At the r²SCAN0 level, Ba35PtO36 (#38) shows an E_f of -2.67 eV atom⁻¹.
According to RPBE, the (111) surface of fcc Fe has an oxygen adsorption energy calculated with the RPBE functional of -0.90 eV.
At the HSE06 level, LaInN2 (#33) shows a net spin moment of 0.00 μB/atom.
At the r2SCAN level, the neutral cobalt vacancy in ordered MnCoNiGe0.25Si0.75 (#215) shows a change in total cell magnetization due to one vacancy of -1.96 Bohr magnetons.
At the PET-MAD, on structures that it relaxed and DFT didn't level, the (001) surface of BaTaN2 (#129) (remark: on (001), with the saddle 0.07 eV below the gas) shows a NH3 dissociation barrier starting from the gas-phase molecule, with energies and relaxed structures from a machine-learned interatomic potential of 0.00 eV.
According to r2SCAN, the (112) surface of Ca2MgMoO6 (P21/c) has a γ_surf of 1.18 J m⁻².
According to r2SCAN, YMg7 (#215) has an average volume per atom of 24.2 Å3/atom.
According to r²SCAN+U, ordered Cs3In0.5Ga0.5Nb4W4O24 (#1) has a volumetric mass density of 5.80 g cm⁻³.
According to r2SCAN, Ta19C20 (I4/m) has an E_f of -0.61 eV atom⁻¹.
According to r2SCAN, Mg3Zn15Ge2F40 (Pm) has a self-trapping energy for holes of 1.76 eV and a single-particle level of the hole polaron measured from the VBM of 3.35 eV.
At the r²SCAN, with faces that a learned potential relaxed and DFT didn't level, Al2SnS4 (#79) shows a 5 nm particle formation energy from slabs optimized with a machine learning potential rather than DFT of -0.921 eV atom⁻¹.
At the r²SCAN+rVV10 level, CsC8 (#191) shows a modulus of elasticity in shear of 69 GPa and a tensile modulus of 171 GPa.
At the r²SCAN+U level, Ni6OF10 (#2) shows a modulus of elasticity in shear of 45 GPa and a tensile modulus of 118 GPa.
According to HSE06, BaSnO2 (P21/c) has a calculated band gap Eg of 2.22 eV.
At the DD-r²SCANH with spin-orbit coupling level, K3SiPo3 (C2/c) shows a calculated band gap Eg of 2.02 eV.
According to r2SCAN, the (21-30) surface of VRu3Ir3 (#176) has a γ_surf of 3.10 J m⁻².
According to HSE06+D3, B15PN16 (#36) has an average volume per atom of 9.1 Å3/atom.
According to r2SCAN, TaSb2 (C2/m) has an average volume per atom of 22.7 Å3/atom.
At the r²SCAN+U, scaled to measurement level, ordered Na0.5Li0.5CdAlF6 (#142) shows a Mn²⁺ emission energy (r2SCAN+U) of 2.36 eV.
At the r²SCAN+rVV10 level, CdGaBr3 (#62) shows an E_f of -0.82 eV atom⁻¹.
According to HSE06+D3, Au2Mo4S9 (#4) has an average volume per atom of 18.0 Å3/atom.
According to r²SCAN+D4, FrLiAl4Sb2Te4 (#5) has a net spin moment of 0.00 μB/atom.
At the PBEsol level, NaHf2Ta2Al13Si (P4/nmm) shows an average volume per atom of 16.7 Å3/atom.
According to r²SCAN+rVV10, ordered CsCd0.5Zn0.5Bi (#72) has an E_f of -0.40 eV atom⁻¹.
According to r2SCAN, PdHgAl (#99) has an average volume per atom of 17.1 Å3/atom.
At the r2SCAN level, Sc9Hf8Co15 (#225) shows a modulus of elasticity in shear of 67 GPa and a tensile modulus of 171 GPa.
At the r2SCAN level, Ni3Pd2Si5 (#14) shows a modulus of elasticity in shear of 59 GPa and a tensile modulus of 158 GPa.
At the r2SCAN level, B3AsP2 (#36) shows an E_f of -0.34 eV atom⁻¹.
According to r2SCAN, Pb2As2O7 (#74) has a modulus of elasticity in shear of 87 GPa and a tensile modulus of 221 GPa.
According to r2SCAN, Na3Mg2NbO6 (C2/m) has a net spin moment of 0.00 μB/atom.
At the learned potential, on a structure that it relaxed and DFT didn't level, the (10-10) surface of Pt2Sn3 (#194) shows a CO adsorption energy from a machine learning potential (structure relaxed with that potential, not DFT) of -0.50 eV.
According to r2SCAN, Ti3C2Sb (#194) has a net spin moment of 0.00 μB/atom.